| Crystal | Space group | System | Method | Remark | Result |
|---|---|---|---|---|---|
| diffusion of the pair of substitutional Ge and a vacancy on Si sites along the Σ5 (001) twist grain boundary in diamond-cubic Si | - | charge state q = 0 | DD-PBE0 | not checked against measurements; a lower path may exist | barrier height for diffusive migration along [-130] 2.31 eV |
| LuTe3 | Cmcm | r2SCAN-relaxed structure, a < c < b | DFT (r2SCAN) | without dispersion, so weakly bound layers or chains may lie too far apart | Fermi velocity averaged over the Fermi surface 15.4 ×10⁵ m/s |
| freestanding HfO2 thin film with (111) surfaces and 5 cation layers derived from the cubic P-43m structure | - | in-plane lattice relaxed, with areas as cut, bare, held to its symmetry | PBEsol on r²SCAN+rVV10 geometries | not checked against measurements; keeps its phase only while its symmetry is held | surface energy σ (mean of both faces) 1.01 J/m^2; E_rel (reference: bulk monoclinic P21/c) 437.0 meV per cation; absolute vacuum-level difference between the two surfaces 0.54 eV |
| pristine (101) facet of anatase TiO2 | - | reaction Ti(HCOO)2* + HCOOH(g) → Ti(HCOO)3* + H* (on O) at a top Ti atom (originally bonded to 5 O), cell area 1.55 nm² | RPBE//r²SCAN+rVV10 | not checked against measurements; a state may be metastable | ligand-uptake reaction energy 0.31 eV |